DFT-PBEsol predicts that InAu<sub>2</sub>Sb in R-3m, rhombohedral has a volume of 22 Å^3/atom.
hybrid DFT (HSE06) predicts that PbHfO<sub>3</sub> in R3m, rhombohedral (under an applied pressure of 10 GPa) has a cell parameter a of 5.734 angstrom, a c-axis length of 7.060 angstrom, a mass density of 10.75 g cm⁻³, a mean nearest-neighbor separation of 2.084 angstrom and a ΔV/V<sub>0</sub> of -5.757 %.
DFT-PBEsol gives K<sub>5</sub>AgO<sub>2</sub>Te in P4/mmm, tetragonal (remark: doubtful) a CBM effective mass of 0.55 m₀.
PET-OMAD-S (machine-learned potential) gives Zn<sub>6</sub>SSe<sub>2</sub>Te<sub>3</sub> in P3m1, trigonal an elastic modulus C<sub>44</sub> of 21.13 GPa, a ν<sub>VRH</sub> of 0.303, a polycrystalline longitudinal sound velocity of 4.065 km s⁻¹, an isotropic aggregate V<sub>S</sub> of 2.160 km s⁻¹ and a θ<sub>D</sub> from elastic constants of 247.0 K.
DFT (r2SCAN) predicts that SrCaPdGa in Amm2, orthorhombic has a volume of 28 Å^3/atom.
SCAN+rVV10 predicts that Rb<sub>2</sub>K<sub>3</sub>NaO<sub>2</sub>Te in Pmm2, orthorhombic (remark: doubtful: the cell isn't fully relaxed) has a directional harmonic mean hole mass ⟨1/m<sub>h</sub>*⟩⁻¹ of 2.106 m₀.
DFT-PBEsol predicts that CuAl in P2/m has a mass density of 5.772 g cm⁻³, a mean nearest-neighbor separation of 2.574 angstrom and an average nearest-neighbor distance around Cu (CN = 8) of 2.575 angstrom. Measurements on CuAl (η, C2/m) find a density of 5.31 g/cm³.
DFT (r2SCAN) gives RhPt<sub>2</sub>Pd in P4/mmm, tetragonal a softest optical mode frequency at q = 0 (negative if unstable) of 80.68 1/cm.
r2SCAN+rVV10+SOC predicts that ScHfZr<sub>3</sub> in Cm, monoclinic has an electronic DOS in a window of about ±0.2 eV centered on the Fermi energy of 1.402 states/eV per atom.
WC predicts that hcp Ag (under biaxial strain of +1% in the (11-20) plane) has an electronic DOS in a window of about ±0.2 eV centered on the Fermi energy of 0.283 states/eV per atom and a ⟨v<sub>F</sub>⟩ of 13.50 10⁵ m/s.
MS1 predicts that KCd<sub>2</sub>InTe<sub>2</sub>Se<sub>2</sub> in Fmm2, orthorhombic has a CBM effective mass of 0.13 m₀.
DD-r2SCANH gives hexagonal delafossite ScCuO<sub>2</sub> a calculated band gap E<sub>g</sub> of 4.1 eV. As measured, ScCuO2 (phase not stated) has a band gap of 3.5 eV.